{"formula": "monoclinic La3Pt4Al7", "sg": "C2/m, monoclinic", "xc": "DFT-r2SCAN", "B_0 [GPa]": 106}
{"formula": "rhombohedral RbAuCl2", "sg": "R-3m, rhombohedral", "xc": "r2SCAN+rVV10", "electron DOS effective mass [mₑ]": 0.78, "conduction-band effective DOS at 300 K [cm⁻³]": 1.7e+19, "E_CB2 − E_CB1 [eV]": 2.91, "effective mass of holes [mₑ]": 4.0, "hole DOS effective mass [mₑ]": 8.0, "valence-band effective DOS at 300 K [cm⁻³]": 5.7e+20}